* rhombohedral ordered SnSe0.5Te0.5 (space group R-3m): r²SCAN softest optical mode frequency at q = 0 (negative if unstable) -53.50 cm⁻¹
* trigonal InSnSb (space group P3m1): r²SCAN softest optical mode frequency at q = 0 (negative if unstable) 75.89 cm⁻¹
* KSr2O6I (space group R-3), +0.75% biaxial strain in the (11-20) plane: PBEsol softest optical mode frequency at q = 0 (negative if unstable) 93.69 cm⁻¹, mean electronic dielectric constant ε∞ 3.310, n∞ (orientational average) 1.819
* tetragonal MgScSi2 (space group P4/mmm), lattice parameters set to MgScGe2 values: HISS softest optical mode frequency at q = 0 (negative if unstable) 135.0 cm⁻¹
* rhombohedral In2Al5As4Bi3 (space group R3m): PBEsol softest optical mode frequency at q = 0 (negative if unstable) 17.24 cm⁻¹
* InGaS3 (space group Cmc21), -0.75% biaxial strain in the (010) plane: PET-OMat-S+D3(BJ) (machine-learned potential) softest optical mode frequency at q = 0 (negative if unstable) 39.61 cm⁻¹
* rhombohedral PdAg2Sn4 (space group R-3m), lattice parameters set to PdCu2Sn4 values: r²SCAN softest optical mode frequency at q = 0 (negative if unstable) 50.36 cm⁻¹
* orthorhombic La4O4TeS (space group Cmmm), +1.6% (100) biaxial strain: PBEsol softest optical mode frequency at q = 0 (negative if unstable) 40.88 cm⁻¹, mean electronic dielectric constant ε∞ 6.362, n∞ (orientational average) 2.522
* trigonal BaCaZn2Ge2 (space group P-3m1), lattice parameters set to BaCaZn2Sn2 values: HSE06 softest optical mode frequency at q = 0 (negative if unstable) 41.67 cm⁻¹
* trigonal Sn3Pb3Si2 (space group P3m1): PET-OMat-S (machine-learned potential) softest optical mode frequency at q = 0 (negative if unstable) 17.69 cm⁻¹
* Mg3Hf3NiPd5 (space group Cmm2): PET-MAD-S 1.6 (machine-learned potential) softest optical mode frequency at q = 0 (negative if unstable) 46.04 cm⁻¹
* diamond (C), strained +2.25% in shear between [001] and [110]: PET-OMAD-S (machine-learned potential) softest optical mode frequency at q = 0 (negative if unstable) 1247 cm⁻¹
* Ga5P4Sb (space group R3m), at 3 GPa: r²SCAN softest optical mode frequency at q = 0 (negative if unstable) 42.02 cm⁻¹
* tetragonal In2Al2AsSb3 (space group P-4m2), lattice parameters set to In2Al2PSb3 values: PBEsol softest optical mode frequency at q = 0 (negative if unstable) 40.61 cm⁻¹
* rhombohedral Mg2Pb3S5 (space group R-3m), -2% uniaxial strain parallel to [1-100]: MACE-MPA-0 (machine-learned potential) softest optical mode frequency at q = 0 (negative if unstable) 33.13 cm⁻¹
* monoclinic Cu10InSn (space group C2/m), -0.8% (010) biaxial strain: PBEsol softest optical mode frequency at q = 0 (negative if unstable) 48.33 cm⁻¹
* Mo4STe7 (space group P3m1), -3% uniaxial strain along [0001]: rVV10 softest optical mode frequency at q = 0 (negative if unstable) 18.21 cm⁻¹
* cubic AlLaAgIn (space group F-43m): PET-OMAD-S (machine-learned potential) softest optical mode frequency at q = 0 (negative if unstable) 83.03 cm⁻¹
* CaPtN (space group P42/mmc): HSE06 softest optical mode frequency at q = 0 (negative if unstable) 61.79 cm⁻¹
* rhombohedral Ge2BiSbS5 (space group R3m): r²SCAN+rVV10 softest optical mode frequency at q = 0 (negative if unstable) 31.69 cm⁻¹
* cubic CsK3AuCl3 (space group Pm-3m), +3% (111) biaxial strain: r²SCAN softest optical mode frequency at q = 0 (negative if unstable) 18.69 cm⁻¹, mean electronic dielectric constant ε∞ 2.553, n∞ (orientational average) 1.598, birefringence Δn (ne − no) -0.005
* trigonal InSbSSe2 (space group P3m1), strained +3% in shear between [11-20] and [1-100]: rVV10 softest optical mode frequency at q = 0 (negative if unstable) 31.38 cm⁻¹
* AgCd2GaTe4 (space group I-42m), +1% biaxial strain in the (001) plane: HSE06 softest optical mode frequency at q = 0 (negative if unstable) 35.42 cm⁻¹
* tetragonal RuRh3Al4 (space group P4/mmm), lattice parameters set to RuCo3Al4 values: HSE06 softest optical mode frequency at q = 0 (negative if unstable) 119.8 cm⁻¹